DFT results

C$_{16}$H$_{16}$O$_{2}$S (P-1) by r²SCAN+rVV10 => atomic volume 9.2 Å³/atom
CsPt(PO4)2 (R-3) by r2SCAN => average QTAIM charge of Cs 0.92 e, average QTAIM charge of Pt 1.98 e, average QTAIM charge of P 3.86 e, average QTAIM charge of O -1.33 e
FrKSe$_{5}$ (Cm) by HSE06 => calculated minimum direct energy gap 1.96 eV, calculated band gap with SOC 1.72 eV, calculated direct band gap with SOC 1.91 eV
K2LaSbTe4 (P2/m) by HSE06 => calculated energy band gap 1.68 eV
Ni$_{2}$Ru (C2/m) by r2SCAN => average QTAIM charge of Ni 0.02 e, average QTAIM charge of Ru -0.04 e
RbCoAlCl6 (C2) by r²SCAN+U+rVV10 => net magnetization 0.00 μB/atom
AgAl$_{2}$Zn$_{5}$ (Pbam) by r2SCAN => imaginary part of the interband dielectric function at 0.5 eV 116, imaginary part of the interband dielectric function at 0.75 eV 56, imaginary part of the interband dielectric function at 1 eV 38, imaginary part of the interband dielectric function at 1.25 eV 24, imaginary part of the interband dielectric function at 1.5 eV 15, imaginary part of the interband dielectric function at 2 eV 7.1
Ag$_{3}$Se$_{4}$TiTl (P-43m) by r²SCAN+rVV10 => EFG tensor eigenvalue V$_{zz}$ for Tl 0.00 ×10²¹ V/m², EFG tensor eigenvalue V$_{zz}$ for Ag -3.74 ×10²¹ V/m², asymmetry parameter of the electric field gradient at Ag 0.00, EFG tensor eigenvalue V$_{zz}$ for Ti 0.00 ×10²¹ V/m², EFG tensor eigenvalue V$_{zz}$ for Se -4.25 ×10²¹ V/m², asymmetry parameter of the electric field gradient at Se 0.00
Tl2Ca3Br8 (C2/m) by r²SCAN+rVV10 => Tl 6s orbital occupancy per atom 2.0, centroid of the occupied Tl 6s PDOS (E$_{VBM}$ = 0) -3.12 eV, Tl 6p orbital occupancy per atom 0.7, Br 4p orbital occupancy per atom 5.7, centroid of the occupied Br 4p PDOS (E$_{VBM}$ = 0) -1.51 eV
TiGeTe4 (Cmc21) by HSE06 => calculated minimum direct energy gap 0.86 eV, calculated band gap with SOC 0.62 eV, calculated direct band gap with SOC 0.69 eV
CH$_{8}$GaN (C2/c) by r²SCAN+rVV10 => energy separation between the two highest valence bands 0.00 eV
Hf$_{4}$N$_{2}$PSn (P-6m2) by r2SCAN => minimum Hf–N interatomic distance 2.27 Å, minimum Hf–P interatomic distance 2.60 Å, minimum Hf–Sn interatomic distance 3.02 Å